DFT results

PBEsol predicts that ordered Sn1.5Ge1.5C (space group #160) has a formation energy from the elements of 0.4 eV per atom.